Task: estimate the LDA on r2SCAN+rVV10 geometries result for (001)-oriented polar orthorhombic Hf0.5Zr0.5O2 (space group Pca2_1) between short-circuited (110)-oriented tungsten electrodes (8 cation planes thick, ordered alloy, bcc W strained to fit the film, abrupt single-domain model, polarization counted from cubic fluorite, with Ta in place of all the outermost cations and 1/2 O added for each outermost cation at its top interface, at the bottom electrode) (remark: the same calculation in r2SCAN+rVV10 missed its lab check; includes any change in the interface's bonding).
Answer: ferroelectric modulation of the electron barrier height (polarisation away from minus towards the electrode) -0.47 eV

Q: What does r2SCAN+rVV10 give for the short-circuited TiN(111)/Pca2_1-Hf0.5Zr0.5O2(001)/TiN(111) heterostructure with each electrode terminated by its N plane (8 cation planes thick, ordered alloy, rock-salt TiN strained to fit the film, abrupt single-domain model, polarization counted from cubic fluorite, with 1 O removed for each outermost cation at its top interface, at the top electrode) (remark: this method missed its lab check; an electrode reconstructed; includes any change in the interface's bonding)?
A: The ferroelectric modulation of the electron barrier height (polarisation away from minus towards the electrode) is 1.69 eV and the λ_eff is 0.123 Å.